{"compound": "dimolybdenum carbide", "space_group": "Pbcn", "system": "Re diffusing by the vacancy mechanism, replacing molybdenum, paired with a molybdenum vacancy, with a < c < b", "method": "PBEsol on r2SCAN geometries", "remark": "not checked against measurements; activation energies built on it missed their lab check", "in-plane migration barrier, (010) plane [eV]": 2.90, "upper bound on the migration barrier for three-dimensional diffusion [eV]": 3.32, "energy of the highest solute–vacancy exchange transition state above the lowest-energy solute–vacancy pair [eV]": 2.90}
{"compound": "diffusion of the interstitial C in bulk NiSi2", "method": "r2SCAN meta-GGA", "remark": "this method missed its lab check", "activation energy for migration [eV]": 0.57}